Calculated properties

## MoNbO₉W (P3m1, No. 156)
HSE06 results
largest spin moment on one atom: 0.320 μB

## CuNiGe3O8 (Cm)
r²SCAN results
largest spin moment on one atom: 1.677 μB

## MnGe2I6 (C2/m), on the lattice of MgGe2I6
rVV10 results
largest spin moment on one atom: 4.520 μB

## CrF₆Y (R3̄, No. 148)
PBEsol+U results
largest spin moment on one atom: 2.878 μB

## ordered Mg₁.₅Hg₀.₅MnS₃ (P3m1, No. 156)
PBEsol+SOC results
remark: not the ground state
largest spin moment on one atom: 4.330 μB
largest orbital moment on one atom, in size: 0.002 μB

## Y3MoO6 (R-3)
LAK results
largest spin moment on one atom: 2.516 μB

## PdNiF6 (R-3)
PBE0 results
largest spin moment on one atom: 1.792 μB

## AlBiFeLaO₆ (R3, No. 146)
r²SCAN results
remark: not the ground state
largest spin moment on one atom: 4.046 μB